Calculated properties

Within DFT (PBEsol), an interstitial H atom (H_i) in BeZnCd2Te4 (Pc, monoclinic) is found to have a volume change on inserting one H atom of -0.1 Å³ and a change in total magnetization of the cell upon insertion of one H atom of 0.00 μ_B.

Interstitial H in SrPd2As2 (P4/mmm) was studied in r2SCAN meta-GGA, where its volume change on inserting one H atom equals 2.4 Å³ and its change in total magnetization of the cell upon insertion of one H atom equals 0.00 μ_B.

An interstitial H atom (H_i) in GaZnAu (F-43m, cubic) was studied in r2SCAN meta-GGA, where its volume change on inserting one H atom equals -31.5 Å³ and its change in total magnetization of the cell upon insertion of one H atom equals 0.00 μ_B.

An interstitial H atom (H_i) in gamma′-AlCo3 was studied in r2SCAN meta-GGA (remark: in a cell of 8 atoms), where its volume change on inserting one H atom equals 2.1 Å³.

An interstitial H atom (H_i) in Ge3N4 (I-43d, cubic) was studied in r2SCAN meta-GGA (remark: in a cell of 28 atoms), where its volume change on inserting one H atom equals 8.9 Å³.

Interstitial H in ZnAl2SnAs4 (I-4) was studied in r²SCAN+rVV10, where its volume change on inserting one H atom equals 14.2 Å³ and its change in total magnetization of the cell upon insertion of one H atom equals 0.00 μ_B.

An interstitial H atom (H_i) in cubic Mg2Ge was studied in SCAN (remark: in a cell of 12 atoms), where its volume change on inserting one H atom equals 3.0 Å³.

Within r²SCAN+rVV10, an interstitial H atom (H_i) in SnAl2BeAs4 (Pmn21, orthorhombic) is found to have a volume change on inserting one H atom of 13.9 Å³ and a change in total magnetization of the cell upon insertion of one H atom of 0.00 μ_B.

An interstitial H atom (H_i) in SnAl2ZnP4 (I-4, tetragonal) was studied in SCAN (remark: in a cell of 16 atoms), where its volume change on inserting one H atom equals 13.5 Å³.

Interstitial H in MgHfSi2O7 (Imma) was studied in r2SCAN meta-GGA, where its volume change on inserting one H atom equals 4.2 Å³ and its change in total magnetization of the cell upon insertion of one H atom equals 1 μ_B.

Within SCAN, an interstitial H atom (H_i) in Al3InO6 (R3, rhombohedral) (remark: in a cell of 20 atoms) is found to have a volume change on inserting one H atom of 18.4 Å³.

An interstitial H atom (H_i) in GaInN2 (Pmc21, orthorhombic) was studied in r2SCAN meta-GGA, where its volume change on inserting one H atom equals 12.3 Å³ and its change in total magnetization of the cell upon insertion of one H atom equals 0.00 μ_B.

Within r2SCAN meta-GGA, an interstitial H atom (H_i) in AlNdO3 (Imma, orthorhombic) (remark: 4f moments left out) is found to have a volume change on inserting one H atom of 3.7 Å³ and a change in total magnetization of the cell upon insertion of one H atom of 0.00 μ_B.

An interstitial H atom (H_i) in SnGa2ZnN4 (I-4, tetragonal) was studied in r2SCAN meta-GGA, where its volume change on inserting one H atom equals 10.3 Å³ and its change in total magnetization of the cell upon insertion of one H atom equals 0.00 μ_B.

An interstitial H atom (H_i) in double perovskite TaScSr2O6 (P21/c, monoclinic) was studied in r2SCAN meta-GGA, where its volume change on inserting one H atom equals 5.2 Å³.

An interstitial H atom (H_i) in BiYTe (P4/nmm, tetragonal) was studied in r2SCAN meta-GGA, where its volume change on inserting one H atom equals 6.3 Å³ and its change in total magnetization of the cell upon insertion of one H atom equals 0.00 μ_B.

Within r²SCAN+rVV10, an interstitial H atom (H_i) in TbSbTe (P4/nmm, tetragonal) (remark: in a cell of 12 atoms) is found to have a volume change on inserting one H atom of 6.0 Å³.

Within r2SCAN meta-GGA, interstitial H in InAl3N4 (I-42m) is found to have a volume change on inserting one H atom of 6.8 Å³ and a change in total magnetization of the cell upon insertion of one H atom of 0.00 μ_B.

Within r2SCAN meta-GGA, an interstitial H atom (H_i) in FeSi2 (Cmce, orthorhombic) is found to have a volume change on inserting one H atom of 2.4 Å³ and a change in total magnetization of the cell upon insertion of one H atom of 1 μ_B.

An interstitial H atom (H_i) in SnCd2GeP4 (I-4, tetragonal) was studied in r2SCAN meta-GGA, where its volume change on inserting one H atom equals 15.7 Å³ and its change in total magnetization of the cell upon insertion of one H atom equals 0.00 μ_B.

Within r2SCAN meta-GGA, an interstitial H atom (H_i) in MoN2 (P-6m2, hexagonal) is found to have a volume change on inserting one H atom of 3.8 Å³ and a change in total magnetization of the cell upon insertion of one H atom of 0.00 μ_B.